DFT results

[DFT (r2SCAN)] interstitially dissolved O at the 61.9° Σ17 asymmetric boundary between (1 -5 5) and (-7 -1 1) grain faces in bcc Mo, site ranked 13 of 60 from the most stable by a learned potential, 0.71 solute atoms per nm²: shortest O–Mo interatomic distance = 2.01 angstrom, Bader charge on the oxygen solute = -1.22 e, Voronoi cell volume of the O solute = 12.4 Å3